## rock-salt LaS in Fm-3m
r2SCAN results
calculated density: 5.56 g cm⁻³
energy above the convex hull of competing phases: -132 meV/atom
crystal binding energy relative to isolated atoms: 5.88 eV atom⁻¹
DOS at the Fermi level: 0.59 per eV per atom
expt.: density = 5.75 g/cm³ (cubic), cohesive energy = 281.16 kcal/mol, or 6.0961 eV per atom

## Ni2BeSi (nickel beryllium silicide) in Fm-3m
r2SCAN results
calculated density: 6.55 g cm⁻³
energy above the convex hull of competing phases: -26 meV/atom
crystal binding energy relative to isolated atoms: 4.96 eV atom⁻¹
DOS at the Fermi level: 0.39 per eV per atom

## chalcopyrite BeGeP2
r2SCAN results
calculated density: 3.40 g cm⁻³
energy above the convex hull of competing phases: -40 meV/atom
crystal binding energy relative to isolated atoms: 3.95 eV atom⁻¹

## Sc3Rh4Cu intermetallic in P4/mmm
r2SCAN results
calculated density: 8.20 g cm⁻³
energy above the convex hull of competing phases: 30 meV/atom
crystal binding energy relative to isolated atoms: 5.53 eV atom⁻¹
DOS at the Fermi level: 0.42 per eV per atom

## FeSi-type MnSi
r2SCAN results
calculated density: 5.83 g cm⁻³
energy above the convex hull of competing phases: -11 meV/atom
crystal binding energy relative to isolated atoms: 4.28 eV atom⁻¹
DOS at the Fermi level: 0.25 per eV per atom
expt.: density = 5.9 g/cm³ (288 K)

## Tl2S3 (thallium sulfide) in Cmc2_1
r2SCAN results
calculated density: 6.18 g cm⁻³
energy above the convex hull of competing phases: 18 meV/atom
crystal binding energy relative to isolated atoms: 2.86 eV atom⁻¹

## Zr4ON3 in Pm-3m
optB86b-vdW results
calculated density: 7.35 g cm⁻³
energy above the convex hull of competing phases: 78 meV/atom
DOS at the Fermi level: 0.37 per eV per atom

## Zr2NbC3 in Pnma
r2SCAN results
calculated density: 6.95 g cm⁻³
energy above the convex hull of competing phases: 14 meV/atom
crystal binding energy relative to isolated atoms: 7.66 eV atom⁻¹
DOS at the Fermi level: 0.25 per eV per atom

## DyWB4 (dysprosium tungsten boride) in Pbam
r2SCAN results
calculated density: 10.21 g cm⁻³
energy above the convex hull of competing phases: -46 meV/atom

## BaSc2O2 in I4/mmm
r²SCAN+rVV10 results
calculated density: 3.56 g cm⁻³
energy above the convex hull of competing phases: 154 meV/atom
crystal binding energy relative to isolated atoms: 5.73 eV atom⁻¹
DOS at the Fermi level: 0.34 per eV per atom

## MgMoTeO6 in P21212
r²SCAN+rVV10 results
calculated density: 4.92 g cm⁻³
energy above the convex hull of competing phases: -1 meV/atom
crystal binding energy relative to isolated atoms: 5.08 eV atom⁻¹

## ErO4N in Aem2
r2SCAN results
calculated density: 5.44 g cm⁻³
energy above the convex hull of competing phases: 21 meV/atom